Simulation summary

GaAs (gallium monoarsenide), (110)-oriented surface, t_film = 8.1 Å by PBE0@PBE => IP 5.69 eV; vs observed: ionisation energy = 5.5 eV (zinc blende, single crystal, (110) face, cleaved in UHV)
1T-HfSe2 in P-3m1, sheet, 4 layers by DFT-LDA => IP 5.63 eV
MoSeTe in R3m, two-dimensional structure, 2-layer slab by PBE+D3(BJ) (remark: doubtful) => IP 5.46 eV
GaIn3Te4 in P-1 by r2SCAN meta-GGA => mean density of states in a window of roughly ±0.2 eV centred on E_F 0.415 states/eV per atom
hexagonal gallium monotelluride, two-dimensional structure, 4-layer slab by PBE+D3(BJ) => mean nearest-neighbour (NN) spacing 2.564 angstrom, out-of-plane distance between the outermost atoms 30.10 angstrom, average interlayer spacing 8.359 angstrom
(111) L12 PtFe3 surface, t_film = 4.2 Å by DFT (PBEsol) (remark: doubtful) => degree of spin polarisation around E_F -63.63 %
ZnNi2O4 in I41/a by PET-OMat-S (machine-learned potential) => cell volume per atom 10.2 Å3/atom
(11-20) AlNiCo surface in P3m1, t_film = 5.2 Å by DFT (PBEsol) => mean density of states in a window of roughly ±0.2 eV centred on E_F 1.103 states/eV per atom, degree of spin polarisation around E_F -58.17 %, largest on-site spin moment 1.508 μ_B
spinel TiCrCuS4 in Imma by r2SCAN meta-GGA => lattice parameter a 6.975 angstrom, b 7.092 angstrom, c lattice constant 9.911 angstrom, ρ 3.951 g/cm^3, mean nearest-neighbour (NN) spacing 2.303 angstrom, average distance from Cu to its 4 nearest neighbors 2.256 angstrom; vs observed: TiCrCuS4 (spinel, Fd-3m): density = 3.93 g/cm³ (X-ray density)
2H-tungsten(IV) telluride, two-dimensional structure, 3-layer slab by rev-vdW-DF2 => IP 4.81 eV
WMoTe4 in C2/m by rev-vdW-DF2 (remark: doubtful) => effective mass of electrons 0.48 m_e
Li2ZnSi2O6 in P2 by RPBE (remark: doubtful) => enthalpy of formation -2.28 eV per atom
(110) Ga2PtFe surface in P4/mmm, t_film = 6.3 Å by PW91 (remark: doubtful: it includes the strain energy of another functional's geometry) => E_surf 1.16 J/m²
Mg3Zn2O5 in C2/m, (100) surface, 12.8 Å film by DFT (PBE) => IP 3.80 eV
(11-20) Zn4CdS5 surface in R3m, t_film = 3.8 Å by DFT (PBE) => conduction band minimum below the vacuum level 2.86 eV
W (wolfram), (110)-oriented surface, t_film = 8.9 Å by DFT (PBE) => mean density of states in a window of roughly ±0.2 eV centred on E_F 0.732 states/eV per atom